NbNi3 (P63/mmc) by PET-OMat-S (machine-learned potential) => elastic constant C44 68.48 GPa, Poisson's ratio (Hill average) 0.329, longitudinal speed of sound in a polycrystal 5.995 km/s, transverse speed of sound in a polycrystal 3.030 km/s, elastic Debye temperature 437.4 K
TiTa5(001) surface (P21/m), t_film = 16.0 Å by r2SCAN meta-GGA => density of states within about 0.2 eV of the Fermi level 1.443 states/eV per atom
Pt2Cu(100) surface (Cmcm), t_film = 5.6 Å by r2SCAN meta-GGA => mean distance to the nearest neighbour 2.611 Å, distance between the film's outermost nuclei 3.771 Å, shortest distance between two atoms 2.594 Å
monoclinic BaCO3 (P21/m), neutral Cu interstitial, 40-atom cell by HSE06 hybrid DFT => largest shift of a host atom 0.297 Å
CrRu2(10-10) surface (P63/mmc), t_film = 14.2 Å by MVS (remark: doubtful) => work function 4.1 eV
Ba3ZnN2O (P4/mmm), (110) surface, 14.4 Å film by WC => ionization potential 2.4 eV
Pd3Ge4 (R-3m), Cd_Pd (next to 7 Ge and 1 Pd), 1 of 12 replaced by r2SCAN meta-GGA => density of states within about 0.4 eV of the Fermi level 0.378 states/eV per atom
TaVO5 (P4/n) by r2SCAN meta-GGA => median energy of the optical transitions 5.942 eV
Zr2Ni2In(110) surface (Cmmm), t_film = 7.5 Å by DFT (PBEsol) => surface energy 2.1 J/m²
Rb2NbF2Br4(110) surface (C2/m), t_film = 5.9 Å by r2SCAN meta-GGA (remark: doubtful: a missing or small moment may come from starting with too little spin, or none) => work function 4.2 eV
SrFeO6I (P312) by r2SCANh (remark: not the ground state) => computed widest gap near the Fermi level 2.611 eV, computed gap between filled and empty levels 2.611 eV, largest spin moment on one atom 4.139 μB
ZnGa2O4 (Imma), neutral V_Zn, 28-atom cell, chemical potentials of the pure elements by PET-OMat-S (machine-learned potential) => defect formation energy 5.2 eV